Calculated properties

We ran DFT (r2SCAN) on Ti2CuHg (P4/nmm) and found that its density is 9.08 g/cm³, its energy above competing phases is 36 meV/atom, its cohesive energy is 3.53 eV/atom and its states at Fermi level is 0.47 per eV per atom.

When ZnBeTe2 (Pmn2_1) is calculated with DFT (r2SCAN), the density is 5.35 g/cm³, the energy above competing phases is 27 meV/atom and the cohesive energy is 2.94 eV/atom.

When CaCu3Pt4O12 (Im-3) is calculated with DFT (r2SCAN), the density is 9.46 g/cm³ and the energy above competing phases is 38 meV/atom.

When ordered WTe0.5Se1.5 (P6_3/mmc) is calculated with DFT (r2SCAN), the density is 8.72 g/cm³, the energy above competing phases is 19 meV/atom and the cohesive energy is 4.77 eV/atom.

When NaSr4Ca10B5N15 (P4/m) is calculated with DFT (r2SCAN), the density is 3.17 g/cm³, the energy above competing phases is 86 meV/atom, the cohesive energy is 4.88 eV/atom and the states at Fermi level is 0.11 per eV per atom.

When CaNiSb2 (I-42d) is calculated with HSE06+D3, the density is 6.50 g/cm³ and the energy above competing phases is 252 meV/atom.

When Ca5Ge2Te2 (Cmce) is calculated with DFT (r2SCAN), the density is 3.94 g/cm³, the energy above competing phases is -24 meV/atom and the cohesive energy is 3.81 eV/atom.

We ran DFT (r2SCAN) on Cs2Pd9Ge2Si2 (P-62m) and found that its density is 7.37 g/cm³, its cohesive energy is 4.01 eV/atom and its states at Fermi level is 0.285 per eV per atom.

When Hf9Zr12N22 (P3m1) is calculated with DFT (r2SCAN), the density is 9.61 g/cm³, the energy above competing phases is 45 meV/atom, the cohesive energy is 7.27 eV/atom and the states at Fermi level is 0.14 per eV per atom.

We ran r2SCAN+rVV10 on Ca3La2Ni7 (P-3m1) and found that its density is 5.02 g/cm³, its energy above competing phases is 37 meV/atom, its cohesive energy is 4.28 eV/atom and its states at Fermi level is 0.64 per eV per atom.

When Ta52SiSe26 (P4) is calculated with r2SCAN+D4, the density is 11.95 g/cm³, the energy above competing phases is 55 meV/atom and the states at Fermi level is 0.54 per eV per atom.

We ran DFT (r2SCAN) on Mg2V2O7 (P-1) and found that its density is 3.29 g/cm³, its energy above competing phases is 9 meV/atom and its cohesive energy is 5.74 eV/atom. In the lab, it shows a density of 3.26 g/cm³ (triclinic, calculated from X-ray cell).

When Zn4P6N12S (I-43m) is calculated with DFT (r2SCAN), the density is 3.93 g/cm³, the energy above competing phases is -82 meV/atom and the cohesive energy is 4.45 eV/atom. Measurements on it find a density of 3.86 g/cm³ (cubic, X-ray density from lattice parameter).

When tricalcium phosphate (R-3m) is calculated with DFT (r2SCAN), the density is 3.48 g/cm³, the energy above competing phases is 15 meV/atom and the cohesive energy is 5.87 eV/atom. Experiment gives it a density of 3.47 g/cm³ (tuite). Experiment gives Ca3(PO4)2 (phase not stated) a cohesive energy of 7278 kJ/mol, or 5.8024 eV per atom (298 K, enthalpy of atomisation at 298.15 K).

We ran DFT (r2SCAN) on VZn (Cmme) (NM calculation) and found that its density is 7.14 g/cm³, its cohesive energy is 3.10 eV/atom and its states at Fermi level is 0.50 per eV per atom.

When neodymium dititanate (Fd-3m) is calculated with DFT (r2SCAN), the density is 5.99 g/cm³ and the energy above competing phases is 45 meV/atom. In the lab, Nd2Ti2O7 (P21/m) shows a density of 5850 kg/m³.